Calculated properties

We ran r²SCAN on Al2La2S3Se (space group Pm) (remark: doubtful: the cell and its end members may not have kept one structure) and found that its mixing enthalpy with respect to Pmn21 LaAlSe2 and Pmn21 LaAlS2 is 9.460 meV atom⁻¹.
When Ge9Sn (space group Imm2) is calculated with GFN1-xTB (tight binding), the average volume per atom is 25.0 Å^3/atom.
We ran SCAN on BeS (space group P42/mnm) and found that its average volume per atom is 15.1 Å^3/atom.
When BiSbSeTe2 (space group P2/m) is calculated with PET-OMAD-S+D3(BJ) (machine-learned potential), the K0 is 46 GPa.
We ran HSE06 on L12 MnPt3 (space group Pm-3m) (+2% biaxial strain in the (111) plane, other dimensions held) and found that its calculated band-gap energy is 0.00 eV.
When Cs2K3LiF6 (space group C2) is calculated with r²SCAN, the average volume per atom is 20.5 Å^3/atom.
We ran r2SCAN0 on FHMg (space group I212121) and found that its calculated band-gap energy is 7.26 eV.
We ran r²SCAN on C3Hf2NTa2 (space group Pmmm) and found that its unit-cell edge length a is 3.221 angstrom, its b lattice parameter is 4.481 angstrom, its length of lattice vector c is 6.440 angstrom, its crystallographic density Dx is 13.74 g/cc and its mean nearest-neighbor separation is 2.226 angstrom.
When elpasolite Br6Cs2LuNa is calculated with PET-MAD-S 1.6+D3(BJ) (machine-learned potential), the E_form is -2.27 eV per atom.
We ran PET-OMat-S (machine-learned potential) on MgPb2Se3 (space group P-3m1) (+1.2% biaxial strain in the (0001) plane) and found that its average volume per atom is 27.2 Å^3/atom.
When LuF3 (space group Pm-3m) (started as Pm-3m) is calculated with r²SCAN, the average volume per atom is 19.4 Å^3/atom.
When Al3GaP2Bi2 (space group C2) is calculated with HSE06, the crystallographic density Dx is 5.143 g/cc, the mean nearest-neighbor separation is 2.475 angstrom, the unit-cell edge length a is 13.07 angstrom, the b lattice parameter is 5.909 angstrom, the length of lattice vector c is 5.910 angstrom and the lattice parameter β (conventional cell) is 116.8 °.
We ran MACE-MPA-0 (machine-learned potential) on CdPb5Se6 (space group C2/m) and found that its average volume per atom is 29.1 Å^3/atom.
We ran HSE06 on NiAuPb2 (space group P-3m1) and found that its near-Fermi-level density of states (DOS, window half-width ≈ 0.2 eV) is 0.463 states/eV per atom, its mean magnitude of the group velocity on the Fermi surface is 8.624 10⁵ m/s, its shear modulus (VRH average) is 25.47 GPa, its Hill-averaged Young's modulus is 68.67 GPa, its elastic modulus C11 is 100.7 GPa and its elastic modulus C12 is 50.18 GPa.
When Au2Hf3Nb3 (space group R32) is calculated with WC, the near-Fermi-level density of states (DOS, window half-width ≈ 0.4 eV) is 0.708 states/eV per atom.
When Ag3Zr2 (space group P4/nmm) (biaxially strained by +2% in the (100) plane, cell otherwise fixed) is calculated with LDA, the calculated band-gap energy is 0.00 eV.